Calculated properties

At the HISS level, wurtzite ZnO (P63mc) (-1% uniaxial strain along [1-100]) shows a minimum optical phonon frequency ω_min at the Γ point (imaginary modes negative) of 102.0 cm^-1.

According to hybrid DFT (HSE06), BaIr2P2 (I4/mmm) (in the unit cell of BaIr2As2) has a density of states within about 0.2 eV of the Fermi energy of 0.432 states/eV per atom.